Calculated properties

[r²SCAN] barium iron nitride (BaFeN2) [Cmce, #64], (010) slab, outermost layer Fe, subsurface 2 N: surface energy = 0.8 J/m2
[r²SCAN] barium tin niobium oxide (Ba6SnNb4O18) [R-3m, #166], (0001) slab, outermost layer Ba, subsurface 3 O: surface energy = 0.7 J/m2